Simulation summary

r2SCAN+U run on orthorhombic Ba2FeO4 (No. 62) finished: nearest neighbours (Fe–O) = 1.77 Å, nearest neighbours (Ba–O) = 2.63 Å
r2SCAN+rVV10 run on cubic As4GeSr4 (No. 218) finished: nearest neighbours (Ge–As) = 2.44 Å, nearest neighbours (Sr–As) = 3.15 Å, nearest neighbours (Sr–Ge) = 3.16 Å
r2SCAN+U run on LaYCo2O6 (Pmc21) finished: nearest neighbours (Co–O) = 1.89 Å, nearest neighbours (Y–O) = 2.27 Å, nearest neighbours (La–O) = 2.37 Å
r2SCAN+rVV10 run on C22H40N6NiO2 (P-1) finished: nearest neighbours (N–H) = 1.02 Å, nearest neighbours (H–C) = 1.09 Å, nearest neighbours (N–C) = 1.19 Å, nearest neighbours (C–O) = 1.21 Å, nearest neighbours (N–Ni) = 2.07 Å
r2SCAN meta-GGA run on orthorhombic Cd2F2O3Se (No. 62) finished: nearest neighbours (Se–O) = 1.70 Å, nearest neighbours (Cd–F) = 2.23 Å
r2SCAN meta-GGA run on Pd5Te2 (C2/c) finished: nearest neighbours (Pd–Te) = 2.65 Å
r2SCAN meta-GGA run on Li2LaNpF8 (I-4) finished: nearest neighbours (Li–F) = 1.89 Å, nearest neighbours (Np–F) = 2.38 Å, nearest neighbours (La–F) = 2.40 Å
r2SCAN meta-GGA run on rhombohedral Al3O7P (No. 160) finished: nearest neighbours (P–O) = 1.51 Å, nearest neighbours (Al–O) = 1.78 Å
r2SCAN+U+rVV10 run on monoclinic Cl6CuFe2 (No. 9) finished: nearest neighbours (Cu–Cl) = 2.25 Å, nearest neighbours (Fe–Cl) = 2.28 Å
r2SCAN meta-GGA run on trigonal CsCuF6Sn (No. 149) finished: nearest neighbours (Sn–F) = 1.98 Å, nearest neighbours (Cu–F) = 2.24 Å, nearest neighbours (Cs–F) = 3.00 Å
r2SCAN meta-GGA run on cubic CrGeRuV (No. 216) finished: nearest neighbours (Cr–Ge) = 2.57 Å, nearest neighbours (V–Ru) = 2.57 Å
r2SCAN meta-GGA run on monoclinic CFe6NZn2 (No. 12) finished: nearest neighbours (Fe–N) = 1.91 Å, nearest neighbours (Fe–C) = 1.92 Å, nearest neighbours (Fe–Zn) = 2.63 Å
r2SCAN+rVV10 run on monoclinic As2GeSr2 (No. 14) finished: nearest neighbours (Ge–As) = 2.38 Å, nearest neighbours (Sr–As) = 3.10 Å
r2SCAN+U run on monoclinic Cu2O5Pt (No. 15) finished: nearest neighbours (Cu–O) = 1.89 Å, nearest neighbours (Pt–O) = 1.92 Å
r2SCAN meta-GGA run on monoclinic InNa2S4Sc (No. 10) finished: nearest neighbours (Sc–S) = 2.61 Å, nearest neighbours (In–S) = 2.63 Å, nearest neighbours (Na–S) = 2.85 Å
r2SCAN meta-GGA run on hexagonal AlZn7 (No. 187) finished: nearest neighbours (Zn–Zn) = 2.61 Å, nearest neighbours (Zn–Al) = 2.62 Å